Compound; Space group; System; Functional; Remark; Result
W2Cr2P3N; P3m1; -; PET-OMat-S (machine-learned potential); -; "elastic constant C44 129.8 GPa; highest zone-centre vibration of the computed cell 464.2 cm⁻¹; energy of mixing from WCrN2 and WCrP2 in the P3m1 structure 133.5 meV/atom; Poisson's ratio (Hill average) 0.255; longitudinal speed of sound in a polycrystal 5.819 km/s; transverse speed of sound in a polycrystal 3.337 km/s"
Ni3Pd2; C2/m; -; MEAM (force field); without LO-TO splitting; highest zone-center phonon 243 cm-1
NbP; I41md; (110) surface, 3.5 Å film; DFT (LDA); -; work function 4.56 eV
α-lanthanum carbide; -; sulfur substitutional on carbon, site fraction 1/16; AM05; doubtful: it includes the strain energy of another functional's geometry; substitution energy -1.01 eV